Computed values

| crystal | case | theory | H-F bond distance (bond that forms during the reaction) [Å] | MBO(H–F) for the bond formed during the reaction |
|---|---|---|---|---|
| reactant complex (RC) for GaF3 + HN(CH3)2 → Ga(N(CH3)2)F2 + HF (protolysis, gas phase) | spin singlet | ωB97X-D3(BJ) | 3.05 | 0.00 |